{"formula": "MgBi2O4", "sg": "C2/m", "case": "(010) surface, 5.0 Å film", "xc": "HSE06", "computed smallest direct gap [eV]": 2.786}
{"formula": "ZnCd₄S₄Te", "sg": "I4̄m2", "case": "(100) facet, 6.2 Å film", "xc": "BEEF-vdW", "computed smallest direct gap [eV]": 1.056}